Computed values

intermetallic ScTi2Al5 (I4/mmm) / isotropic Eliashberg theory in r2SCAN / superconducting critical temperature Tc (isotropic Migdal–Eliashberg, r2SCAN, with any spin–orbit coupling correction) 0.0 K